{"compound": "trigonal Fe3CoPtNi", "space_group": "P3m1", "system": "-0.75% biaxial strain in the (0001) plane", "method": "LDA", "lattice parameter along the a axis [Å]": 3.932, "cell length c [Å]": 4.988, "density [g/cm3]": 11.94, "mean nearest-neighbour (NN) spacing [Å]": 2.356, "minimum first-shell coordination distance d_min of Pt [Å]": 2.486, "d_max from Pt to its first coordination shell [Å]": 2.727}
{"compound": "monoclinic Zr4Mo5Fe3", "space_group": "C2/m", "system": "+1% uniaxial strain along [010]", "method": "PBE", "lattice parameter along the a axis [Å]": 9.148, "length of lattice vector b [Å]": 5.270, "cell length c [Å]": 8.959, "density [g/cm3]": 8.270, "mean nearest-neighbour (NN) spacing [Å]": 2.732, "minimum first-shell coordination distance d_min of Fe [Å]": 2.552}
{"compound": "rhombohedral Zn2SnGeO6", "space_group": "R3", "system": "+1.2% biaxial strain in the (0001) plane", "method": "LDA", "lattice parameter along the a axis [Å]": 5.163, "cell length c [Å]": 13.49, "density [g/cm3]": 6.688, "mean nearest-neighbour (NN) spacing [Å]": 1.941, "minimum first-shell coordination distance d_min of Ge [Å]": 1.885, "d_max from Ge to its first coordination shell [Å]": 1.958}
{"compound": "SrSc2HfO6", "space_group": "Imm2", "method": "PBEsol", "lattice parameter along the a axis [Å]": 5.753, "length of lattice vector b [Å]": 7.933, "cell length c [Å]": 5.477, "density [g/cm3]": 6.006, "mean nearest-neighbour (NN) spacing [Å]": 2.062, "minimum first-shell coordination distance d_min of Sc [Å]": 1.990}
{"compound": "orthorhombic lead titanate", "space_group": "Amm2", "method": "PBE", "lattice parameter along the a axis [Å]": 3.908, "length of lattice vector b [Å]": 5.692, "cell length c [Å]": 5.848, "density [g/cm3]": 7.738, "mean nearest-neighbour (NN) spacing [Å]": 1.985, "minimum first-shell coordination distance d_min of Ti [Å]": 1.832, "lab value": "PbTiO3 (P4mm): density = 7.9 g/cm³ (single crystal)"}
{"compound": "rhombohedral Hf2Ti3CN4", "space_group": "R3m", "system": "-2% biaxial strain in the (0001) plane", "method": "PBE", "lattice parameter along the a axis [Å]": 3.054, "cell length c [Å]": 38.41, "density [g/cm3]": 9.129, "mean nearest-neighbour (NN) spacing [Å]": 2.163, "minimum first-shell coordination distance d_min of N [Å]": 2.131, "d_max from N to its first coordination shell [Å]": 2.265}
{"compound": "orthorhombic NbWCN", "space_group": "Pmm2", "system": "-1.5% biaxial strain in the (010) plane", "method": "PBEsol", "lattice parameter along the a axis [Å]": 2.796, "length of lattice vector b [Å]": 2.946, "cell length c [Å]": 5.000, "density [g/cm3]": 12.20, "mean nearest-neighbour (NN) spacing [Å]": 2.161, "minimum first-shell coordination distance d_min of N [Å]": 2.185}
{"compound": "tetragonal CuInGeSe4", "space_group": "I-4", "system": "+2% biaxial strain in the (001) plane", "method": "r2SCAN", "lattice parameter along the a axis [Å]": 5.920, "cell length c [Å]": 10.44, "density [g/cm3]": 5.144, "mean nearest-neighbour (NN) spacing [Å]": 2.424, "minimum first-shell coordination distance d_min of Se [Å]": 2.384, "d_max from Se to its first coordination shell [Å]": 2.625}
{"compound": "trigonal GeBi2Sb2Te7", "space_group": "P3m1", "method": "rVV10", "lattice parameter along the a axis [Å]": 4.418, "cell length c [Å]": 24.09, "density [g/cm3]": 6.636, "mean nearest-neighbour (NN) spacing [Å]": 3.095}
{"compound": "hexagonal Gd2CuGa3", "space_group": "P63/mmc", "method": "PBE+U", "lattice parameter along the a axis [Å]": 5.599, "cell length c [Å]": 8.634}
{"compound": "trigonal NbW3S7Se", "space_group": "P3m1", "system": "+0.8% uniaxial strain along [11-20]", "method": "r²SCAN+D3(BJ)", "lattice parameter along the a axis [Å]": 3.225, "cell length c [Å]": 24.76, "density [g/cm3]": 7.024, "mean nearest-neighbour (NN) spacing [Å]": 2.429, "minimum first-shell coordination distance d_min of S [Å]": 2.405, "d_max from S to its first coordination shell [Å]": 2.450}
{"compound": "trigonal GeSi2C2Sn", "space_group": "P3m1", "system": "+1.6% uniaxial strain along [11-20]", "method": "PBEsol", "lattice parameter along the a axis [Å]": 3.483, "cell length c [Å]": 17.52, "density [g/cm3]": 4.848, "mean nearest-neighbour (NN) spacing [Å]": 2.037, "minimum first-shell coordination distance d_min of C [Å]": 1.864, "d_max from C to its first coordination shell [Å]": 2.172}